triclinic C7H8O9PbS (P-1)
functional: r2SCAN+rVV10
elastic tensor component C45: -6.2 GPa
elastic tensor component C46: -1.5 GPa
elastic tensor component C56: 2.1 GPa

triclinic Fe3Co (P-1)
functional: DFT-r2SCAN
elastic tensor component C44: 97.2 GPa
elastic tensor component C55: 99.6 GPa
elastic tensor component C66: 117 GPa
elastic tensor component C14: 7.7 GPa
elastic tensor component C15: 25.1 GPa
elastic tensor component C16: -3.1 GPa

CaLaPd2 (Amm2)
functional: DFT-r2SCAN
elastic tensor component C11: 87.7 GPa
elastic tensor component C12: 55.5 GPa
elastic tensor component C13: 51.2 GPa
elastic tensor component C22: 83.4 GPa
elastic tensor component C23: 39.0 GPa
elastic tensor component C33: 91.8 GPa

monoclinic Mn2Pd8Sn (C2/m)
functional: DFT-r2SCAN
elastic tensor component C44: 71.5 GPa
elastic tensor component C55: 35.3 GPa
elastic tensor component C66: 72.5 GPa
elastic tensor component C15: -20.8 GPa
elastic tensor component C25: 0.9 GPa
elastic tensor component C35: 15.1 GPa

rhombohedral GaNb3(PO4)6 (R3)
functional: DFT-r2SCAN
elastic tensor component C15: 3.2 GPa

monoclinic Ag2CdSiTe3S (Cm)
functional: r2SCAN+rVV10
elastic tensor component C44: 17.9 GPa
elastic tensor component C55: 20.5 GPa
elastic tensor component C66: 9.1 GPa
elastic tensor component C15: 0.0 GPa
elastic tensor component C25: 1.2 GPa
elastic tensor component C35: 0.4 GPa

monoclinic La6SbSe3S2 (C2/m)
functional: r2SCAN+rVV10
elastic tensor component C46: -13.5 GPa

cubic silicon diarsenide
functional: DFT-r2SCAN
elastic tensor component C11: 142 GPa
elastic tensor component C12: 63.7 GPa
elastic tensor component C44: 71.7 GPa

rhombohedral Fe3Ni (R-3m)
functional: DFT-r2SCAN
elastic tensor component C11: 334 GPa
elastic tensor component C12: 150 GPa
elastic tensor component C13: 89.6 GPa
elastic tensor component C33: 375 GPa
elastic tensor component C44: 74.7 GPa
elastic tensor component C14: -32.3 GPa

triclinic C28H28CoN2O12 (P-1)
functional: r2SCAN+rVV10
elastic tensor component C24: -11.5 GPa
elastic tensor component C25: -5.9 GPa
elastic tensor component C26: 4.8 GPa
elastic tensor component C34: -18.6 GPa
elastic tensor component C35: -7.2 GPa
elastic tensor component C36: 6.5 GPa

tavorite-type iron fluorosulfate (C2/c)
functional: r2SCAN+U
elastic tensor component C11: 206 GPa
elastic tensor component C12: 37.2 GPa
elastic tensor component C13: 74.6 GPa
elastic tensor component C22: 63.4 GPa
elastic tensor component C23: 20.7 GPa
elastic tensor component C33: 154 GPa

orthorhombic Cu2ZnSiSe2S2 (Fmm2)
functional: DFT-r2SCAN
elastic tensor component C44: 44.4 GPa
elastic tensor component C55: 48.1 GPa
elastic tensor component C66: 21.5 GPa